{"formula": "HoD3-type terbium(III) hydride", "case": "holes", "xc": "HSE06", "maximum PF/τ at room temperature [×10¹⁰ W/(m K² s)]": 2.4, "maximum PF/τ at 600 K [×10¹⁰ W/(m K² s)]": 6.8, "maximum PF/τ at 900 K [×10¹⁰ W/(m K² s)]": 12}
{"formula": "Ag1 Ga1 Se4 Zn2", "sg": "I-42m", "case": "holes", "xc": "r2SCAN + SOC", "max. power factor/τ (Seebeck magnitude ≥ 100 μV/K, T = 300 K) [×10¹⁰ W/(m K² s)]": 8.7}
{"formula": "thallium iodate", "sg": "R3m", "case": "free carriers (electrons)", "xc": "r2SCAN + SOC", "max. power factor/τ (Seebeck magnitude ≥ 100 μV/K, T = 600 K) [×10¹⁰ W/(m K² s)]": 8.0, "max. power factor/τ (Seebeck magnitude ≥ 100 μV/K, T = 900 K) [×10¹⁰ W/(m K² s)]": 19}
{"formula": "cubic disilver oxide", "sg": "Pn-3m", "case": "free carriers (electrons)", "xc": "HSE06 + SOC", "maximum PF/τ at room temperature [×10¹⁰ W/(m K² s)]": 3.0, "maximum PF/τ at 600 K [×10¹⁰ W/(m K² s)]": 8.4, "maximum PF/τ at 900 K [×10¹⁰ W/(m K² s)]": 15}
{"formula": "Ga1 S3 Sb1", "sg": "Pnma", "case": "holes", "xc": "r2SCAN + SOC", "maximum PF/τ at room temperature [×10¹⁰ W/(m K² s)]": 22, "maximum PF/τ at 600 K [×10¹⁰ W/(m K² s)]": 33, "maximum PF/τ at 900 K [×10¹⁰ W/(m K² s)]": 38}
{"formula": "indium sesquiselenide", "sg": "Imm2", "case": "free carriers (electrons)", "xc": "r2SCAN + SOC", "remark": "The undoped crystal's own electrons and holes change the coefficient by 10 μV/K or more up to 10¹⁸ per cm³ at 900 K, and the second set's often at heavier doping and lower temperature too. Those values hang on the gap, and on giving electrons and holes the same relaxation time. r2SCAN usually makes a gap too narrow. HSE06 gives these bands a gap of 1.14 eV", "maximum PF/τ at room temperature [×10¹⁰ W/(m K² s)]": 1.4, "maximum PF/τ at 600 K [×10¹⁰ W/(m K² s)]": 3.9, "maximum PF/τ at 900 K [×10¹⁰ W/(m K² s)]": 7.1}
{"formula": "Ga1 Lu1 O3", "sg": "P6₃cm", "case": "holes", "xc": "r2SCAN + SOC", "remark": "The holes are so heavy that they may hop rather than move in bands, which the calculation assumes", "maximum PF/τ at room temperature [×10¹⁰ W/(m K² s)]": 8.1, "maximum PF/τ at 600 K [×10¹⁰ W/(m K² s)]": 11, "maximum PF/τ at 900 K [×10¹⁰ W/(m K² s)]": 10}
{"formula": "alpha-sodium hexafluoroarsenate(V)", "case": "free carriers (electrons)", "xc": "r2SCAN + SOC", "maximum PF/τ at room temperature [×10¹⁰ W/(m K² s)]": 3.9, "maximum PF/τ at 600 K [×10¹⁰ W/(m K² s)]": 10, "maximum PF/τ at 900 K [×10¹⁰ W/(m K² s)]": 18}
{"formula": "fergusonite LaNbO4", "sg": "C2/c", "case": "holes", "xc": "HSE06 + SOC", "maximum PF/τ at room temperature [×10¹⁰ W/(m K² s)]": 16, "maximum PF/τ at 600 K [×10¹⁰ W/(m K² s)]": 28, "maximum PF/τ at 900 K [×10¹⁰ W/(m K² s)]": 33}
{"formula": "Cd1 Hg2 S2 Se1", "sg": "Cmc2₁", "case": "holes", "xc": "r2SCAN + SOC", "remark": "The undoped crystal's own electrons and holes change the coefficient by 10 μV/K or more up to 10¹⁹ per cm³ at 600 K and up to 10²⁰ at 900 K, and the second set's often at heavier doping and lower temperature too. Those values, of which some even have their sign reversed, hang on the gap, and on giving electrons and holes the same relaxation time. r2SCAN usually makes a gap too narrow. HSE06 gives these bands a gap of 0.79 eV", "max. power factor/τ (Seebeck magnitude ≥ 100 μV/K, T = 300 K) [×10¹⁰ W/(m K² s)]": 9.0}
{"formula": "F17 La5 Sr1", "sg": "P1", "case": "free carriers (electrons)", "xc": "r2SCAN + SOC", "remark": "The electrons are so heavy that they may hop rather than move in bands, which the calculation assumes", "maximum PF/τ at room temperature [×10¹⁰ W/(m K² s)]": 0.65, "maximum PF/τ at 600 K [×10¹⁰ W/(m K² s)]": 0.57, "maximum PF/τ at 900 K [×10¹⁰ W/(m K² s)]": 0.45}
{"formula": "H1 O3 P1 Tl1", "sg": "P2₁/c", "case": "holes", "xc": "r2SCAN + SOC", "maximum PF/τ at room temperature [×10¹⁰ W/(m K² s)]": 9.1, "maximum PF/τ at 600 K [×10¹⁰ W/(m K² s)]": 20, "maximum PF/τ at 900 K [×10¹⁰ W/(m K² s)]": 25}
{"formula": "Na1 P1 Sr1", "sg": "P-62m", "case": "free carriers (electrons)", "xc": "HSE06 + SOC", "maximum PF/τ at room temperature [×10¹⁰ W/(m K² s)]": 3.8, "maximum PF/τ at 600 K [×10¹⁰ W/(m K² s)]": 13, "maximum PF/τ at 900 K [×10¹⁰ W/(m K² s)]": 25}
{"formula": "C12H14O16Zn3", "sg": "P-1", "case": "holes", "xc": "HSE06 + SOC", "remark": "The holes are so heavy that they may hop rather than move in bands, which the calculation assumes", "maximum PF/τ at room temperature [×10¹⁰ W/(m K² s)]": 4.2, "maximum PF/τ at 600 K [×10¹⁰ W/(m K² s)]": 2.6, "maximum PF/τ at 900 K [×10¹⁰ W/(m K² s)]": 2.0}
{"formula": "Ag2 Cu1 P1 S4", "sg": "I-4", "case": "holes", "xc": "r2SCAN + SOC", "maximum PF/τ at room temperature [×10¹⁰ W/(m K² s)]": 34, "maximum PF/τ at 600 K [×10¹⁰ W/(m K² s)]": 58, "maximum PF/τ at 900 K [×10¹⁰ W/(m K² s)]": 64}
{"formula": "magnesium silicon diphosphide", "sg": "Pna2₁", "case": "holes", "xc": "HSE06 + SOC", "max. power factor/τ (Seebeck magnitude ≥ 100 μV/K, T = 300 K) [×10¹⁰ W/(m K² s)]": 4.1}
{"formula": "Al1 Ba1 H5", "sg": "Pna2₁", "case": "holes", "xc": "r2SCAN + SOC", "maximum PF/τ at room temperature [×10¹⁰ W/(m K² s)]": 7.4, "maximum PF/τ at 600 K [×10¹⁰ W/(m K² s)]": 19, "maximum PF/τ at 900 K [×10¹⁰ W/(m K² s)]": 30}
{"formula": "B2 H8 Li1 Rb1", "sg": "Cmc2₁", "case": "free carriers (electrons)", "xc": "HSE06 + SOC", "maximum PF/τ at room temperature [×10¹⁰ W/(m K² s)]": 3.8, "maximum PF/τ at 600 K [×10¹⁰ W/(m K² s)]": 10, "maximum PF/τ at 900 K [×10¹⁰ W/(m K² s)]": 19}
{"formula": "Nb2 S9", "sg": "P-1", "case": "free carriers (electrons)", "xc": "r2SCAN + SOC", "remark": "The undoped crystal's own electrons and holes change the coefficient by 10 μV/K or more up to 10¹⁸ per cm³ at 900 K, and the second set's often at heavier doping and lower temperature too. Those values hang on the gap, and on giving electrons and holes the same relaxation time. r2SCAN usually makes a gap too narrow. HSE06 gives these bands a gap of 2.04 eV", "maximum PF/τ at room temperature [×10¹⁰ W/(m K² s)]": 8.9, "maximum PF/τ at 600 K [×10¹⁰ W/(m K² s)]": 12, "maximum PF/τ at 900 K [×10¹⁰ W/(m K² s)]": 12}
{"formula": "lithium barium orthophosphate", "sg": "P31c", "case": "free carriers (electrons)", "xc": "r2SCAN + SOC", "maximum PF/τ at room temperature [×10¹⁰ W/(m K² s)]": 3.1, "maximum PF/τ at 600 K [×10¹⁰ W/(m K² s)]": 8.5, "maximum PF/τ at 900 K [×10¹⁰ W/(m K² s)]": 15}
{"formula": "silver fluorophosphate", "sg": "C2/c", "case": "holes", "xc": "HSE06 + SOC", "remark": "The holes are so heavy that they may hop rather than move in bands, which the calculation assumes", "maximum PF/τ at room temperature [×10¹⁰ W/(m K² s)]": 10, "maximum PF/τ at 600 K [×10¹⁰ W/(m K² s)]": 8.8, "maximum PF/τ at 900 K [×10¹⁰ W/(m K² s)]": 7.4}
{"formula": "Cs2 Se4 Si1", "sg": "C2/m", "case": "free carriers (electrons)", "xc": "r2SCAN + SOC", "maximum PF/τ at room temperature [×10¹⁰ W/(m K² s)]": 5.4, "maximum PF/τ at 600 K [×10¹⁰ W/(m K² s)]": 6.2, "maximum PF/τ at 900 K [×10¹⁰ W/(m K² s)]": 5.4}
{"formula": "CsTh2(PO4)3", "sg": "C2/c", "case": "electrons", "xc": "HSE06 + SOC", "remark": "The electrons are so heavy that they may hop rather than move in bands, which the calculation assumes", "maximum PF/τ at room temperature [×10¹⁰ W/(m K² s)]": 2.3, "maximum PF/τ at 600 K [×10¹⁰ W/(m K² s)]": 2.1, "maximum PF/τ at 900 K [×10¹⁰ W/(m K² s)]": 1.9}
{"formula": "Ba2 S2 Se2 Ti1", "sg": "I4/mmm", "case": "free carriers (electrons)", "xc": "r2SCAN + SOC", "remark": "The undoped crystal's own electrons and holes change the coefficient by 10 μV/K or more up to 10¹⁹ per cm³ at 300 K, up to 10²⁰ at 600 K and up to 10²⁰ at 900 K, and the second set's often at heavier doping and lower temperature too. Those values hang on the gap, and on giving electrons and holes the same relaxation time. r2SCAN can close a real gap. HSE06 gives these bands a gap of 0.36 eV", "maximum PF/τ at room temperature [×10¹⁰ W/(m K² s)]": 4.1, "maximum PF/τ at 600 K [×10¹⁰ W/(m K² s)]": 6.7, "maximum PF/τ at 900 K [×10¹⁰ W/(m K² s)]": 8.2}
{"formula": "terbium triformate", "sg": "R3m", "case": "free carriers (electrons)", "xc": "r2SCAN + SOC", "maximum PF/τ at room temperature [×10¹⁰ W/(m K² s)]": 9.2, "maximum PF/τ at 600 K [×10¹⁰ W/(m K² s)]": 25, "maximum PF/τ at 900 K [×10¹⁰ W/(m K² s)]": 41}
{"formula": "Cd2 Ge1 P4", "sg": "Pnma", "case": "free carriers (electrons)", "xc": "HSE06 + SOC", "maximum PF/τ at room temperature [×10¹⁰ W/(m K² s)]": 13, "maximum PF/τ at 600 K [×10¹⁰ W/(m K² s)]": 28, "maximum PF/τ at 900 K [×10¹⁰ W/(m K² s)]": 41}
{"formula": "Se2 Te1", "sg": "C2", "case": "free carriers (electrons)", "xc": "HSE06 + SOC", "max. power factor/τ (Seebeck magnitude ≥ 100 μV/K, T = 300 K) [×10¹⁰ W/(m K² s)]": 3.6, "max. power factor/τ (Seebeck magnitude ≥ 100 μV/K, T = 600 K) [×10¹⁰ W/(m K² s)]": 47}
{"formula": "barium zinc niobium oxide", "sg": "P-3m1", "case": "free carriers (electrons)", "xc": "HSE06 + SOC", "maximum PF/τ at room temperature [×10¹⁰ W/(m K² s)]": 21, "maximum PF/τ at 600 K [×10¹⁰ W/(m K² s)]": 48, "maximum PF/τ at 900 K [×10¹⁰ W/(m K² s)]": 68}
{"formula": "tetragonal lanthanum orthovanadate", "sg": "I4₁/amd", "case": "holes", "xc": "HSE06 + SOC", "maximum PF/τ at room temperature [×10¹⁰ W/(m K² s)]": 30, "maximum PF/τ at 600 K [×10¹⁰ W/(m K² s)]": 54, "maximum PF/τ at 900 K [×10¹⁰ W/(m K² s)]": 64}
{"formula": "praseodymium oxyselenide", "sg": "P-3m1", "case": "holes", "xc": "r2SCAN + SOC", "maximum PF/τ at room temperature [×10¹⁰ W/(m K² s)]": 5.1, "maximum PF/τ at 600 K [×10¹⁰ W/(m K² s)]": 14, "maximum PF/τ at 900 K [×10¹⁰ W/(m K² s)]": 26}
{"formula": "Ge4Te3Se", "sg": "R3m", "case": "electrons", "xc": "r2SCAN + SOC", "remark": "The undoped crystal's own electrons and holes change the coefficient by 10 μV/K or more up to 10¹⁸ per cm³ at 300 K, up to 10¹⁹ at 600 K and up to 10²⁰ at 900 K, and the second set's often at heavier doping and lower temperature too. Those values, of which some even have their sign reversed, hang on the gap, and on giving electrons and holes the same relaxation time. r2SCAN usually makes a gap too narrow. HSE06 gives these bands a gap of 0.42 eV", "maximum PF/τ at room temperature [×10¹⁰ W/(m K² s)]": 10, "maximum PF/τ at 600 K [×10¹⁰ W/(m K² s)]": 45, "maximum PF/τ at 900 K [×10¹⁰ W/(m K² s)]": 96}
{"formula": "Ta2Ru3Sn2", "sg": "R3m", "case": "holes", "xc": "r2SCAN + SOC", "remark": "The undoped crystal's own electrons and holes change the coefficient by 10 μV/K or more up to 10¹⁹ per cm³ at 600 K and up to 10¹⁹ at 900 K, and the second set's often at heavier doping and lower temperature too. Those values hang on the gap, and on giving electrons and holes the same relaxation time. HSE06 gives these bands a gap of 0.84 eV", "maximum PF/τ at room temperature [×10¹⁰ W/(m K² s)]": 14, "maximum PF/τ at 600 K [×10¹⁰ W/(m K² s)]": 35, "maximum PF/τ at 900 K [×10¹⁰ W/(m K² s)]": 56}